## 24R-SiC, (0001) biaxial strain, ε = -1.5%
optB88-vdW results
hole mass (harmonic mean over directions): 0.759 m_e
measured: unstrained SiC (phase not stated): hole mass 1 m_e (mean value)

## Ta$_{2}$O$_{5}$ (space group Pmm2)
DFT (PBE) results
longest distance from O to its first shell of neighbours: 2.158 Å

## CdSnO$_{3}$ (space group Cm)
MACE-MPA-0 (machine-learned potential) results
volume: 13.2 Å³ per atom

## BAl$_{3}$N$_{4}$ (space group P$\bar{4}$3m)
hybrid DFT (HSE06) results
calculated smallest direct gap: 4.634 eV

## HgZn$_{5}$S$_{4}$Se$_{2}$ (space group Cm), (001) biaxial strain, ε = +1%
DFT (r2SCAN) results
mean electron mass: 0.15 electron masses

## CrFe2Ni (space group P4mm)
PET-OMat-S (machine-learned potential) results
energy of formation: 0.06 eV per atom

## ordered ZnS$_{0.5}$Se$_{0.5}$ (space group P$\bar{4}$m2), (001) biaxial strain, ε = +2%
DFT (PBE) results
lattice constant a: 4.033 Å
lattice constant c: 5.460 Å
density: 4.520 g/cm³
mean distance to the nearest neighbour: 2.416 Å
shortest distance from S to its first shell of neighbours: 2.396 Å
longest distance from S to its first shell of neighbours: 2.396 Å

## PbSnTe2 (space group P4/mmm), +0.8% uniaxial strain along [001]
DFT (r2SCAN) results
volume: 33.9 Å³ per atom

## Mn$_{4}$Co$_{4}$CN (space group P4/mmm)
DFT (r2SCAN) results
remark: doubtful: it includes the strain energy of another functional's geometry
energy of formation: -0.02 eV per atom

## rhombohedral Li4AgCuAs2 (space group R3m)
DFT (r2SCAN) results
hole mass (harmonic mean over directions): 0.131 m_e

## FePtNi6 (space group P4/mmm), +1% biaxial strain in the (110) plane, other dimensions held
EAM (force field) results
energy relative to the unstrained cell: 2.883 meV/atom
mean in-plane stress, positive in tension: 4.015 GPa

## MgCu$_{3}$ (space group Cmmm), in the unit cell of MgAg$_{3}$
DFT (PBE) results
density of states within about 0.2 eV of the Fermi level: 0.342 states/eV per atom
mean Fermi velocity: 9.295 10⁵ m/s